Ba3Mn2CoO9 in R3m, neutral oxygen vacancy (site 1 of 3), 30-site supercell / vdW-DF-C09 / density of states within about 0.4 eV of the Fermi level 0.320 states/eV per atom / net spin moment of the cell 0.002 μB / largest spin moment on one atom 2.437 μB
Ti3Ni2Si4 in C2/m, silver-on-nickel substitution, substitution level 1/8 / optPBE-vdW / density of states within about 0.4 eV of the Fermi level 0.538 states/eV per atom
Ag2CuSbS4 in I-42m, phosphorus-on-sulfur substitution, substitution level 1/16 / PBEsol / density of states within about 0.4 eV of the Fermi level 0.317 states/eV per atom
CuPdAu10 in C2/m / WC / density of states within about 0.4 eV of the Fermi level 0.324 states/eV per atom